First-principles data

B2 Ca2 O5 (10-3) (P21/c, #14), top layer O (out of CaBO4), then CaBO, CaBO3 (out of CaBO4) and CaBO4; r²SCAN; surface formation energy: 0.61 J/m²
Ge2 Ir2 La1 (101) (P4/nmm, #129), top layer half a plane of La, then IrGe; r²SCAN; surface formation energy: 1.41 J/m²
Al1 Ni2 O4 (111) (Fd-3m, #227), top layer half a plane of Ni, then Al; r²SCAN; surface formation energy: 1.87 J/m²
Pu1 Sn3 (110) (Pm-3m, #221), top layer half a plane of PuSn, then 2 Sn; r²SCAN; surface formation energy: 0.77 J/m²
C4H6HgN8 (I41/a), (001) surface, ending in half a plane of Hg over N, 2 N (out of N2H), CN, H (out of N2H), H, H, C, half a plane of Hg and N; r2SCAN+rVV10; surface formation energy: 0.32 J/m²
Au2 Sn1 Sr1 Zn1 (112) (I-4m2, #119), top layer Au, then SrZnSn; r²SCAN; surface formation energy: 0.62 J/m²
C1 N2 Ta6 (10-10) (P-31m, #162), top layer Ta2N, then Ta2C; r²SCAN; surface formation energy: 3.03 J/m²
Al1 Cu3 (100) (Pmmn, #59), top layer Al1 Cu3, then Al1 Cu3; r²SCAN; surface formation energy: 1.52 J/m²